Computed values

According to DFT-PBEsol, the band of the Ge-H stretch of GeH2 bonded to two Si (the lower in wavenumber of 2 such; one mode per cell) at the reacting site before the step Cl* + H* → HCl(g) (with one atom from each of two neighbouring top atoms that aren't dimerised (GeH-Cl and GeH-H); each site atom also has an outer H) on Si(001)-2×1 with all other surface sites capped by H (2.4 nm² cell) has a mean length of the stretching bonds of 1.548 Å. According to rev-vdW-DF2, the band of the O-H stretch of weakly hydrogen-bonded OH bonded to Si (the higher in wavenumber of 2 such; one mode per cell) at the reacting site before the step Hf-O-H* + HfCl4 → Hf-O-HfCl3* + HCl (earlier: HfCl4 binds at O-H and loses Cl as HCl, then H2O replaces the grafted group's Cl with OH, releasing HCl (three times)) on α-cristobalite SiO2(101) surface with 4.9 single silanol groups per nm² (1.6 nm² cell) has a mean length of the stretching bonds of 0.977 Å. At the r²SCAN+rVV10 level, the band of the symmetric N-H stretch of NH2 bonded to Si (2 modes per cell) at the reacting site after the step N-H* + Hf(NMe2)4 → N-Hf(NMe2)3* + HNMe2 on β-Si3N4(0001) with 6.0 NH2 and 6.0 NH per nm² (1.5 nm² cell) (remark: the product may have lower forms) shows a mean length of the stretching bonds of 1.012 Å and a Cartesian force constant between the bond's two atoms (along the bond) of 41.6 eV/Å².